At the rev-vdW-DF2 level, NbCl$_{3}$(ads) on NbSi$_{2}$(10-12) with Si termination (remark: the surface itself rearranges) shows a shortest Nb–Si bond length between adsorbate and surface of 2.59 Å, a shortest bond from adsorbate Nb to surface Nb of 2.98 Å, a shortest Cl–Nb bond length between adsorbate and surface of 2.57 Å and a longest Nb–Cl bond in the adsorbed species of 2.50 Å.